{"formula": "the gas-phase reaction Ti(NMe2)3(OAc) → Ti(NMe2)3 + OAc", "xc": "a collision-limit estimate on CCSD(T)//PBE0-D3(BJ)", "remark": "not checked against measurements; the program warned about an electronic state", "log10 of the upper limit to the high-pressure-limit rate constant (s⁻¹) at 200 °C": -36.3, "log10 of the upper limit to the high-pressure-limit rate constant (s⁻¹) at 300 °C": -26.6, "log10 of the upper limit to the high-pressure-limit rate constant (s⁻¹) at 400 °C": -19.7}
{"formula": "CH₃ on Br-covered, Si-terminated TiSi₂(111) (C54 phase, Br coverage 8.8 nm⁻²)", "case": "periodic surface cell of 1.36 square nanometres", "xc": "RPBE//rev-vdW-DF2", "remark": "the same calculation in rev-vdW-DF2 missed its lab check on clean surfaces; the surface itself rearranges; the layer rearranges into a lower form than its reference; the search may have missed a lower arrangement of the layer; may include a further rebuilding of the surface; the layer is metastable", "chemisorption or physisorption energy (negative if bound) [eV]": -1.54, "ΔΔE_ads vs. clean surface (positive = weaker binding) [eV]": 0.17}
{"formula": "decomposition of surface-bound CH₃CH₂I to surface-bound CH₂CH₂I and H on Ir(111) with 2.9 coadsorbed CH₂CHCH₂ per nm²", "case": "periodic surface cell of 1.03 square nanometres", "xc": "r2SCAN+rVV10//rev-vdW-DF2", "remark": "not checked against measurements; the layer rearranges into a higher form than its reference, and a lower one may exist", "reaction energy with each species adsorbed separately [eV]": -0.10}
{"formula": "amorphous In-Ga-Zn oxide (In:Ga:Zn = 1:4:1)", "case": "14 O atoms (those within 4 Å of the defect) at interstitial H (charge -1; as H on metal; nearest metals In at 1.8 Å, In at 3.0 Å, Ga at 3.1 Å, Ga at 3.2 Å and Ga at 3.2 Å)", "xc": "DFT (r2SCAN)", "remark": "not checked against measurements; a learned potential made the glass; usually not the lowest form at this charge; includes a lasting rearrangement of the glass; without the cell's charged background, about 0.2 eV higher per unit of positive charge", "average defect-induced change in the initial-state O 1s binding energy of the same atoms [eV]": -0.04}
{"formula": "Mg on the Ni site at the Σ3 (111)[1-10] symmetric tilt grain boundary of CsCl-type NiAl", "case": "segregant areal density 3.52 nm^-2", "xc": "PBEsol + Landauer transport", "remark": "the same calculation in r2SCAN missed its lab check on pure metals' clean boundaries; the solute changed the boundary's structure; may not be converged", "solute-induced increase in specific grain boundary resistance [fΩ m²]": 0.195, "resistance–area product (RA) [fΩ m²]": 0.875, "mean electron reflectance [%]": 48.7, "area-normalised Landauer conductance, G/A [×10¹⁵ S/m²]": 0.5568}
{"formula": "aqueous conversion of [NbO(C10H13N2O8)(H2O)] (distorted pentagonal bipyramidal, singlet, ligand bound by 2 amine N and 3 carboxyl O, protonated at carboxyl O) to [Nb(C10H12N2O8)(OH)] (pentagonal bipyramidal, singlet, ligand bound by 2 amine N and 4 carboxyl O)", "case": "balanced by liquid water; ligand, in any protonation state: ethylenediaminetetraacetate", "xc": "r2SCAN-D4/SMD//B3LYP-D4 with no outer waters", "remark": "not checked against measurements", "ΔG⦵ at 25 °C [kJ/mol]": -22.0}
{"formula": "Zn at the Σ11 (332)[1-10] symmetric tilt grain boundary in bcc Mo", "case": "1.07 solute atoms per nm²", "xc": "DFT (r2SCAN)", "remark": "this method missed its lab check", "solute segregation energy from its most stable site in bulk Mo to the most favourable segregation site (negative for exothermic segregation) [eV]": -0.66}
{"formula": "gaseous WO2(OtBu)2", "case": "name: bis(tert-butoxo)dioxotungsten", "xc": "ωB97X-D3(BJ)", "net atomic charge of tungsten in the Hirshfeld scheme [e]": 0.85, "Hirshfeld charge on each terminal O atom bonded to the central W [e]": -0.37, "Hirshfeld charge on each tert-butoxo ligand [e]": -0.06}
{"formula": "reaction Si₂H₆* + Br* → SiH₃SiH₂* + HBr* on Si-terminated tetragonal WSi₂(112) precovered with 6.4 Br per nm²", "case": "periodic surface cell of 1.24 square nanometres", "xc": "harmonic transition-state theory on RPBE//rev-vdW-DF2", "remark": "the surface itself rearranges; the layer rearranges into a higher form than its reference, and a lower one may exist; the layer has a lower arrangement that the search missed", "log10 k_fwd (s⁻¹ per site, unit coverages) at 200 °C": -14.3, "log10 k_fwd (s⁻¹ per site, unit coverages) at 300 °C": -9.7, "log10 k_fwd (s⁻¹ per site, unit coverages) at 400 °C": -6.4}
{"formula": "tetragonal Al₃Ru₂", "sg": "I4/mmm, No. 139", "case": "vacancy-mediated migration of K, Ru-site substitutional–vacancy pair, vacancy also on the Ru site", "xc": "optB86b-vdW on r2SCAN geometries", "remark": "not checked against measurements; may not be converged with the cell's size", "solute–vacancy binding energy (positive = attractive) [eV]": 1.94}
{"formula": "the reactant complex of the gas-phase protolysis RhCl3 + HBr → RhBrCl2 + HCl", "case": "singlet", "xc": "ωB97M-V//ωB97X-D3(BJ)", "remark": "not checked against measurements; a ground state's spin is unsure", "enthalpy relative to the separated reactants at 298 K [kJ/mol]": -50.6}
{"formula": "cubic ordered Ga₀.₇₅Al₀.₂₅P", "sg": "P-43m, No. 215", "case": "Ga-site C, alloy with an ordered atomic arrangement", "xc": "r2SCAN with HSE06 band edges", "remark": "a charge may not be stable; this method missed its lab check", "trap level Et − Ev (+/0) [eV]": 1.39, "trap depth Ec − Et (+/0) [eV]": 0.90, "trap level Et − Ev (0/-) [eV]": 1.53, "trap depth Ec − Et (0/-) [eV]": 0.75}
{"formula": "AuAl2", "sg": "Fm-3m", "case": "Bi on Au's site", "xc": "optB86b-vdW on r2SCAN geometries", "remark": "not checked against measurements", "solution energy of Bi relative to bulk Bi and bulk Au [eV]": 2.81}
{"formula": "hexagonal vanadium disilicide (VSi₂)", "sg": "P6₂22, No. 180", "case": "freestanding 0.41 nm thick membrane with (10-11) surface orientation, made, atomic layers: 9, termination: Si on both faces, as-cut spacing to next Si layer: 0.60 Å", "xc": "DFT (r2SCAN)", "remark": "this method missed its lab check on elements' work functions; magnetic here, unlike the bulk, perhaps spuriously", "Φ [eV]": 4.96}
{"formula": "amorphous Ga-Zn oxide (Ga:Zn = 2:1)", "case": "O atom (bonded to 2 Ga and 2 Zn; 2.65 Å from the defect) at interstitial H (charge -1; as H on metal; nearest metals Ga at 1.6 Å, Zn at 1.9 Å, Ga at 3.0 Å, Ga at 3.3 Å and Ga at 3.6 Å)", "xc": "DFT (r2SCAN)", "remark": "not checked against measurements; a learned potential made the glass; usually not the lowest form at this charge; includes a lasting rearrangement of the glass; without the cell's charged background, about 0.2 eV higher per unit of positive charge; with the core hole its sign may differ", "ΔEB(O 1s, initial state) with respect to the pristine-film O average [eV]": -0.02, "initial-state O 1s core-level binding energy shift relative to the same atom in the defect-free structure [eV]": 0.13}
{"formula": "low-density non-crystalline InGaZnO₄ (mass density 5.53 g/cm³)", "case": "O atom (neighbours Zn at 2.01 Å (which has 4 O), Zn at 2.10 Å (4 O), In at 2.13 Å (4 O), In at 2.28 Å (6 O); 2.85 Å from the defect) at an O vacancy (charge 0; the missing O was bonded to 1 In, 1 Ga and 2 Zn; nearest metals Ga at 1.6 Å, Zn at 1.8 Å, In at 2.2 Å, Zn at 2.6 Å and Ga at 3.5 Å)", "xc": "r2SCAN with a full core hole", "remark": "such values missed their lab check; a learned potential made the glass", "O K-edge XANES onset shift (same atom, with defect minus without) [eV]": -0.33, "shift of the intensity-weighted mean energy of the O K-edge absorption vs. the same atom with the defect absent [eV]": -0.07}
{"formula": "tetragonal zirconium orthosilicate (ZrSiO₄)", "sg": "I4₁/amd, No. 141", "case": "H interstitial defect adjacent to Zr-site La, charge +1, spin 1/2, about C1 symmetry, nucleus: O with 1 Si at 1.67 Å and 2 Zr at 2.24 to 2.29 Å, 2.4 Å from the atom with the most spin", "xc": "hybrid DFT (HSE06)", "remark": "this charge is never the stable one", "integrated p spin density inside the atomic PAW sphere [electrons]": 0.323}
{"formula": "the first transition state in the aqueous cleavage of the B-N bond of B(NH2)(OH)-NHB(NH2)2 (a cluster model of boron nitride) by H3PO4", "case": "3 further explicit waters, etchant at 1 mol/L, associative path; at this point: B-O forms and H transfer", "xc": "B3LYP-D4/C-PCM", "r(B–N_leaving) [Å]": 1.426, "absolute value of the imaginary frequency [cm-1]": 132, "B-O distance (forming bond) [Å]": 2.175, "∠(incoming group···central atom–leaving group) [°]": 106}
{"formula": "hydroxylated rutile SnO2(110), with 4.7 terminal OH and 4.7 bridging OH per nm²", "case": "reaction O-H* + WF6 → O-WF5* + HF (first ligand exchange), 1.29 nm² cell", "xc": "transition-state theory on RPBE//r2SCAN+rVV10", "remark": "r2SCAN+rVV10 missed its lab check on barriers; sensitive to the slab's thickness; this method's largest rise lies between other states", "log10(rate/s⁻¹) per free site from the gas at 1 Torr, 100 °C": -9.1, "log10(rate/s⁻¹) per free site from the gas at 1 Torr, 200 °C": -7.0, "log10(rate/s⁻¹) per free site from the gas at 1 Torr, 300 °C": -5.6, "log10(rate/s⁻¹) per free site from the gas at 1 Torr, 400 °C": -4.6}
{"formula": "Si dangling bond (Si_3≡Si•) with added O near the HfSiO₄/Si(001) interface", "case": "distance from interface 2 0.6 Å, within Si, underside (001) face adjoining HfSiO₄", "xc": "hybrid DFT (HSE06)", "remark": "one site in one model; shallow levels aren't counted; a lower structure may be missing; the passivant also bonds to other atoms; includes a wider rearrangement of the stack", "Fermi-level-independent charge state within the band gap of Si [e]": -1}
{"formula": "copper (Cu)", "sg": "Fm-3m, No. 225", "case": "ordered Cr-for-Cu substitution (1 per 16 Cu sites), charge-neutral Cu₁₅Cr supercell (Im-3m)", "xc": "RPBE", "lattice constant a_avg expressed for the parent unit cell [Å]": 3.694}
{"formula": "A-type lanthana", "case": "La-site Fe, overall spin moment 6 μB when the defect charge is +1, 5 μB when it is 0", "xc": "DFT (r2SCAN)", "remark": "the spin is unsure; such values missed their lab check", "effective vibrational energy ħΩ of the charge +1 state along the +1/0 configuration coordinate [meV]": 17, "E(q = 0, Req of q = +1) − E(q = 0, Req of q = 0) [eV]": 0.87, "Huang–Rhys factor S for relaxation in charge state 0 from the geometry of charge state +1": 29, "effective vibrational energy ħΩ of the charge 0 state along the +1/0 configuration coordinate [meV]": 23, "full width at half maximum of the emission band at 0 K for electron capture at charge +1 [eV]": 0.45}
{"formula": "amorphous multicomponent oxide with In, Ga and Zn cations in a mole ratio of 1:1:4", "case": "O atom (neighbours Ga at 1.89 Å (which has 4 O), Zn at 1.95 Å (4 O), Zn at 2.12 Å (5 O), Zn at 2.17 Å (4 O)), quenched structure 5, no defects, broadening of 1 eV, energy axis shifted so the ZnO peak matches experiment", "xc": "LAK with a full core hole on r2SCAN geometries", "remark": "not checked against measurements; a learned potential made the glass", "X-ray absorption cross-section σ at O K-edge peak 1 of 2 [Mb]": 1.16, "X-ray absorption cross-section σ at the 2nd of 2 O K-edge peaks [Mb]": 1.12}
{"formula": "bilayer of SnSSe (S-Sn-Se from the bottom) on SnSSe (Se-Sn-S from the bottom) sliding from AcB CbA to AcB AcB stacking", "case": "stacking order: bottom → top, anions: uppercase", "xc": "DFT-LDA", "remark": "not checked against measurements", "lattice constant set equal to that of the freestanding monolayer [Å]": 3.696, "sliding barrier (out of AcB AcB stacking) [meV per unit cell]": 44.96, "sliding barrier per area (out of AcB AcB stacking) [meV/Å²]": 3.800, "sliding barrier (out of AcB CbA stacking) [meV per unit cell]": 7.40, "peak interlayer shear stress (out of AcB AcB stacking) [MPa]": 732}